{"formula": "SiGe", "sg": "P3m1", "xc": "DFT (PBEsol)", "mean electron effective mass [electron masses]": 0.27}
{"formula": "AlB3N2P2", "sg": "P3m1", "xc": "r²SCAN+rVV10", "calculated smallest direct gap [eV]": 0.855}
{"formula": "trigonal Zn2SSe", "sg": "P3m1", "xc": "DFT (PBEsol)", "bulk modulus [GPa]": 72}
{"formula": "cubic zinc monoxide", "sg": "F-43m", "case": "+1.8% [001]/[110] shear strain", "xc": "Tersoff (force field)", "lowest optical phonon at the zone centre (negative if imaginary) [cm⁻¹]": 660.5}
{"formula": "YScH6O6", "sg": "P-6", "xc": "DFT (PBE)", "calculated band gap [eV]": 4.3}
{"formula": "MoTaW2", "sg": "P4/mmm", "xc": "DFT-LDA", "formation energy [eV per atom]": -0.1}
{"formula": "ZnAl2ZrN4", "sg": "Pm", "case": "at 9 GPa", "xc": "DFT (PBEsol)", "remark": "doubtful", "hole mass (harmonic mean over directions) [m_e]": 1.950}
{"formula": "tetragonal CdZnS2", "sg": "P-4m2", "xc": "AM05+U", "remark": "doubtful: it includes the strain energy of another functional's geometry", "energy relative to the R3m structure [meV/atom]": -20.39}
{"formula": "Nb2MoWS8", "case": "two-dimensional structure", "xc": "revPBE", "work function [eV]": 6.0}
{"formula": "indium monoiodide", "case": "two-dimensional structure, uniaxial ΔL/L_0 = +1% along the in-plane direction orthogonal to a shortest lattice vector", "xc": "DFT-LDA", "hole mass (harmonic mean over directions) [m_e]": 0.225, "energy relative to the unstrained cell [meV/atom]": 0.101, "uniaxial stress, positive in tension [N/m]": 0.064}
{"formula": "SrBiSbO6", "sg": "P312", "case": "at 10 GPa", "xc": "DFT (PBEsol)", "static dielectric constant": 10}
{"formula": "orthorhombic In3PAsSb", "sg": "Imm2", "xc": "r²SCAN+rVV10", "remark": "doubtful: the gap is so narrow that the bands may be inverted", "hole mass (harmonic mean over directions) [m_e]": 0.067}